First-principles data

Formula	Space group	Case	Functional	Average nearest-neighbour interatomic distance [angstrom]	Extent of the slab's atomic coordinates along the surface normal [angstrom]	Minimum interatomic distance [angstrom]
Rh4Pt(110)	I4/m, tetragonal	thickness t = 8.5 Å	r2SCAN meta-GGA	2.630	7.448	2.606
Np2Rh2In(100)	P4/mbm, tetragonal	thickness t = 11.2 Å	DFT (PBEsol)	2.734	9.651	2.697
Ti6C2O(001)	P42/mnm, tetragonal	thickness t = 4.6 Å	r2SCAN meta-GGA	1.990	3.183	1.935
IST(10-10)	P-3m1, trigonal	thickness t = 14.9 Å	r2SCAN meta-GGA	2.974	14.08	2.893